## titanium nitride (Fm-3m, No. 225), (2 2 3) slab, unreconstructed, vicinal to Ti-ended (111), lowest-energy edge termination in PBEsol at midway chemical potentials, whose least coordinated atom is N with 3 neighbours, with 1.3 more N atoms per period than the crystal and its terraces would have
PBEsol results
remark: not checked against measurements
work function: 4.35 eV
lab value: TiN (Fm-3m): work function 3.9 eV (device electrode)

## cadmium (P63/mmc, No. 194), (10-10) slab, 15.4 Å slab, cut between atomic planes 1.71 Å apart, reconstructed in a cell of 2.96 × 11.61 Å
r2SCAN results
remark: may depend on the slab's thickness
work function: 3.93 eV
lab value: Cd (hcp (A3), P63/mmc): work function 4.04 eV (photoelectric)

## lead (Fm-3m, No. 225), (1 1 1) slab, 17.3 Å slab, relaxed in the 1×1 cell, cut between atomic planes 2.88 Å apart
r2SCAN results
work function: 3.90 eV
lab value: work function 4.05 eV (single crystal, (111) face, angle-resolved photoemission)

## copper (Fm-3m, No. 225), triangle-shaped copper nanoisland containing 6 atoms on the (111) terrace, unreconstructed, one layer high on the crystal's own sites, 6×6 cell, bounded by A steps (square microfacets)
PBEsol results
work function: 4.60 eV

## titanium (P63/mmc, No. 194), (11-29) slab, unreconstructed, vicinal to (0001)
LDA on rescaled PBEsol geometries results
remark: not checked against measurements
work function: 3.92 eV
lab value: Ti (hcp, P63/mmc): work function 4.33 eV

## titanium monosilicide (Pnma, No. 62), (1 0 0) slab, FeB-type structure, axes b < c < a, 19.5 Å slab, relaxed in the 1×1 cell, cut between atomic planes 0.96 Å apart, with Ti outermost on both sides
r2SCAN results
remark: r2SCAN probably overstates the clean faces' magnetism
work function: 2.87 eV

## nickel (Fm-3m, No. 225), (1 0 0) slab, unreconstructed
r2SCAN+rVV10 on rescaled PBEsol geometries results
remark: not checked against measurements
work function: 5.07 eV
lab value: work function 5.2 eV ((100) face)

## Al(111) with Ga in a quarter of its top layer
r2SCAN+rVV10 results
remark: the added element's arrangement is assumed
work function: 4.16 eV

## zirconium disilicide (Cmcm, No. 63), (0 0 1) slab, C49 structure, axes c < a < b, 18.3 Å slab, relaxed in the 1×1 cell, cut between atomic planes 1.83 Å apart, with Zr and Si outermost on both sides
r2SCAN results
work function: 4.39 eV
lab value: ZrSi2 (Cmcm): work function 3.95 eV

## aluminum nitride (P63mc, No. 186), (10-11) slab, wurtzite structure, 18.9 Å slab, relaxed in the 1×1 cell, cut between atomic planes 0.39 Å apart, with Al outermost on both sides
r2SCAN results
remark: may depend on the slab's thickness
work function (the lower of its 2 distinct values): 4.02 eV
work function (the higher of its 2 distinct values): 4.45 eV

## Ir (Fm-3m), cleavage through a sheet of interstitial O in the (111) plane, 3.91 O per nm² or 1 per 4 primitive cells of the plane, neutral cell, cut between atomic planes 2.22 Å apart, with O on the relaxed surface after cleaving
r2SCAN results
work function (of the face with O): 5.81 eV

## aluminum phosphide (F-43m, No. 216), (1 0 0) slab, 19.2 Å slab, relaxed in the 1×1 cell, cut between atomic planes 1.37 Å apart, with Al outermost on one side and P on the other
r2SCAN results
remark: may depend on the slab's thickness
work function (on the side cut with Al outermost): 4.42 eV
work function (on the side cut with P outermost): 6.24 eV